At the GGA-PBEsol level, a neutral N vacancy in Ta5NbN6 (P-6) (36-atom cell) shows an average nearest-neighbor outward relaxation at the defect site of -0.020 Å and a largest displacement of a host atom of 0.100 Å.
At the r2SCAN+D3(BJ) level, V_{Te}^{×} (site 1 of 3) in Sb4SeTe5 (#2) (30-atom cell) shows an average nearest-neighbor outward relaxation at the defect site of -0.165 Å and a largest displacement of a host atom of 0.436 Å.